Calculated properties

- bare Ru(0001), reaction [C6H13S]* + Hf(NMe2)4 → NMe2* + [C6H13S]Hf(NMe2)3 (Hf(NMe2)4 = tetrakis(dimethylamido)hafnium) at a full inhibitor layer of hexanethiol (bound by HexSH → C6H13S* + ½ H2; 5.7 per nm²), less one molecule per cell,, 1.57 nm² cell, gas at 10 Pa: transition-state theory on rev-vdW-DF2//r2SCAN+rVV10 (remark: not checked against measurements; from a constrained structure, not a true saddle; with estimated vibrations) log10[k(250 °C)/s⁻¹] for the adsorbed precursor state reacting -40.6
- dried a-SiO2 with strained, exposed Si sites and 1.4 free OH/nm², reaction SiH3Me → SiCH5* + H* (SiH3Me = methylsilane), 1.45 nm² cell, gas at 10 Pa: transition-state theory on ωB97M-V//r2SCAN+rVV10 (remark: r2SCAN+rVV10 missed its lab check on sticking probabilities; one patch of a glass that a learned potential made; the slab has a lower form; with estimated vibrations) log10[k(250 °C)/s⁻¹] for the adsorbed precursor state reacting 6.5
- amorphous Si3N4 with 4.3 NH2 and 4.3 NH per nm², reaction [C2H3O2]* + Hf(NEtMe)4 → NEtMe* + [C2H3O2]Hf(NEtMe)3 (Hf(NEtMe)4 = tetrakis(ethylmethylamido)hafnium) at a full inhibitor layer of acetic acid (bound by AcOH + NH2* → C2H3O2* + NH3; 4.3 per nm²), less one molecule per cell,, 1.16 nm² cell, gas at 10 Pa: transition-state theory on rev-vdW-DF2//r2SCAN+rVV10 (remark: not checked against measurements; crowded by its periodic images; from a constrained structure, not a true saddle; its edge-sharing tetrahedra may be unusually reactive; one patch of a glass that a learned potential made; the slab has a lower form; with estimated vibrations) log10[k(250 °C)/s⁻¹] for the adsorbed precursor state reacting -8.2
- a-Al2O3 (7.2 OH/nm²), reaction MoCl5 → MoCl4* + Cl* at a full inhibitor layer of phenol (bound by phenol + OH* → C6H5O* + H2O; 3.6 per nm²), less one molecule per cell,, 1.11 nm² cell, gas at 10 Pa: transition-state theory on rev-vdW-DF2//r2SCAN+rVV10 (remark: not checked against measurements; from a constrained structure, not a true saddle; one patch of a glass that a learned potential made; the slab has a lower form; with estimated vibrations) log10[k(400 °C)/s⁻¹] for the adsorbed precursor state reacting 1.1
- native oxide of Co metal (wurtzite CoO(0001) model, 5.7 bridging OH groups per nm²), reaction [C5H7O2]* + Ru(tmm)(CO)3 → [C5H7O2]Ru(tmm)(CO)2* + CO (Ru(tmm)(CO)3 = tricarbonyl(trimethylenemethane)ruthenium) at a full inhibitor layer of acetylacetone (enol) (bound by Hacac + OH* → C5H7O2* + H2O; 2.8 per nm²), 1.40 nm² cell, gas at 10 Pa: transition-state theory on HSE06-D3(BJ)//r2SCAN+rVV10 (remark: not checked against measurements; from a constrained structure, not a true saddle; other bonds change too; with estimated vibrations) log10[k(250 °C)/s⁻¹] for the adsorbed precursor state reacting -33.3
- a-HfO2 (6.7 OH/nm²), reaction O-H* + Ru(EtCp)(dmpd) → O-Ru(dmpd)* + EtCpH (Ru(EtCp)(dmpd) = (2,4-dimethylpentadienyl)(ethylcyclopentadienyl)ruthenium), 1.19 nm² cell, gas at 10 Pa: transition-state theory on ωB97M-V//r2SCAN+rVV10 (remark: r2SCAN+rVV10 missed its lab check on sticking probabilities; crowded by its periodic images; one patch of a glass that a learned potential made; with estimated vibrations) log10[k(250 °C)/s⁻¹] for the adsorbed precursor state reacting -11.9
- clean Pt(111) surface, reaction [C6H15O3Si]* + Ru(tmm)(CO)3 → [C6H15O3Si]Ru(tmm)(CO)2* + CO (Ru(tmm)(CO)3 = tricarbonyl(trimethylenemethane)ruthenium) at a full inhibitor layer of trimethoxy(propyl)silane (bound by Si(nPr)(OMe)3 → SiC6H15O3* + ½ H2; 1.8 per nm²), 1.67 nm² cell, gas at 10 Pa: transition-state theory on optB88-vdW//r2SCAN+rVV10 (remark: not checked against measurements; an unconfirmed saddle; with estimated vibrations) log10[k(250 °C)/s⁻¹] for the adsorbed precursor state reacting -4.7
- clean W(110) surface, reaction MoOCl4 → MoOCl3* + Cl* at a full inhibitor layer of acetylacetone (enol) (bound by Hacac → C5H7O2* + ½ H2; 2.7 per nm²), less one molecule per cell,, 1.48 nm² cell, gas at 10 Pa: transition-state theory on optB88-vdW//r2SCAN+rVV10 (remark: not checked against measurements; with estimated vibrations) log10[k(400 °C)/s⁻¹] for the adsorbed precursor state reacting 5.3
- Cu2O(100) slab with 5.6 bridge-bonded OH per nm² (native Cu oxide model), reaction HfCl4 → HfCl3* + Cl* at a full inhibitor layer of butanethiol (bound by BuSH + OH* → C4H9S* + H2O; 5.6 per nm²), 1.43 nm² cell, gas at 10 Pa: transition-state theory on rev-vdW-DF2//r2SCAN+rVV10 (remark: not checked against measurements; from a constrained structure, not a true saddle; with estimated vibrations) log10[k(250 °C)/s⁻¹] for the adsorbed precursor state reacting -26.5
- a-Ta2O5 (4.7 OH/nm²), reaction HfCp(NMe2)3 → Hf(C5H5)(NMe2)2* + NMe2* (HfCp(NMe2)3 = (cyclopentadienyl)tris(dimethylamido)hafnium), 1.27 nm² cell, gas at 10 Pa: transition-state theory on optB88-vdW//r2SCAN+rVV10 (remark: r2SCAN+rVV10 missed its lab check on sticking probabilities; one patch of a glass that a learned potential made; the slab has a lower form; with estimated vibrations) log10[k(250 °C)/s⁻¹] for the adsorbed precursor state reacting 10.5
- bare TiN(100), reaction hexyne → C6H9* + H* (by C-H scission, with the H going to the surface's N; hexyne = 3-hexyne), 1.16 nm² cell, gas at 10 Pa: transition-state theory on rev-vdW-DF2//r2SCAN+rVV10 (remark: this method missed its lab check on sticking probabilities; with estimated vibrations) log10[k(250 °C)/s⁻¹] for the adsorbed precursor state reacting 3.3
- clean Mo(110) surface, reaction Hf(NMe2)4 → Hf(NMe2)3* + NMe2* (Hf(NMe2)4 = tetrakis(dimethylamido)hafnium) at a full inhibitor layer of acetylacetone (enol) (bound by Hacac → C5H7O2* + ½ H2; 3.3 per nm²), less one molecule per cell,, 1.54 nm² cell, gas at 10 Pa: transition-state theory on rev-vdW-DF2//r2SCAN+rVV10 (remark: not checked against measurements; an unconfirmed saddle; with estimated vibrations) log10[k(250 °C)/s⁻¹] for the adsorbed precursor state reacting -3.4
- Si(100)-(2×1):H with one H per dimer atom, reaction Si-H* + GeH4 → Si-GeH3* + H2, 1.18 nm² cell, gas at 10 Pa: transition-state theory on HSE06-D3(BJ)//r2SCAN+rVV10 (remark: r2SCAN+rVV10 missed its lab check on sticking probabilities; a lower path may exist; with estimated vibrations) log10[k(250 °C)/s⁻¹] for the adsorbed precursor state reacting -10.0
- OH-terminated a-WO3 (4.1 OH/nm²) as a model for tungsten native oxide, reaction C3H9OSi* + H2 → C3H10OSi + H* at a full inhibitor layer of (dimethylamino)trimethylsilane (bound by SiMe3(NMe2) + H* → SiC3H9* + C2H7N; 2.7 per nm²), 1.46 nm² cell, gas at 10 Pa: transition-state theory on ωB97M-V//r2SCAN+rVV10 (remark: r2SCAN+rVV10 missed its lab check on layers' densities and losses; one patch of a glass that a learned potential made; with estimated vibrations) log10[k(250 °C)/s⁻¹] for the adsorbed precursor state reacting -13.7
- clean TiC(100), reaction BuSH → C4H9S* + H* (by C-H scission; BuSH = butanethiol), 1.21 nm² cell, gas at 10 Pa: transition-state theory on rev-vdW-DF2//r2SCAN+rVV10 (remark: this method missed its lab check on sticking probabilities; with estimated vibrations) log10[k(250 °C)/s⁻¹] for the adsorbed precursor state reacting 2.3
- clean Cu(111) surface, reaction [C4H4N]* + Hf(NMe2)4 → NMe2* + [C4H4N]Hf(NMe2)3* (Hf(NMe2)4 = tetrakis(dimethylamido)hafnium) at a full inhibitor layer of pyrrole (bound by pyrrole → C4H4N* + ½ H2; 4.0 per nm²), 1.48 nm² cell, gas at 10 Pa: transition-state theory on optB88-vdW//r2SCAN+rVV10 (remark: not checked against measurements; with estimated vibrations) log10[k(250 °C)/s⁻¹] for the adsorbed precursor state reacting -7.2
- Si0.5Ge0.5(100)-2×1 surface with one hydrogen atom bonded to each end of every dimer, reaction Si-H* + SiMe3(NMe2) → Si-NMe2* + SiHMe3 (SiMe3(NMe2) = (dimethylamino)trimethylsilane), 1.22 nm² cell, gas at 10 Pa: transition-state theory on rev-vdW-DF2//r2SCAN+rVV10 (remark: this method missed its lab check on sticking probabilities; one random arrangement of the alloy; with estimated vibrations) log10[k(250 °C)/s⁻¹] for the adsorbed precursor state reacting -1.8